Computed values

| crystal | space group | method | main component Vzz of the EFG tensor at Te [×10²¹ V/m²] | electric field gradient asymmetry η at the tellurium nucleus | main component Vzz of the EFG tensor at Se [×10²¹ V/m²] | electric field gradient asymmetry η at the selenium nucleus |
|---|---|---|---|---|---|---|
| SrSnTeSe | Pmm2 | r2SCAN+rVV10 | 26.4 | 0.29 | -19.3 | 0.59 |